First-principles data

crystal, symmetry, system, theory, result
VPtNi, Imm2, -1% uniaxial strain along [100], DFT-PBEsol, longest distance from V to its first shell of neighbours 2.705 Å; mean transverse strain 0.293 %
Pb2ZnReO6, Fm-3m, -, DFT-PBE, magnetic moment 0.06 μB/atom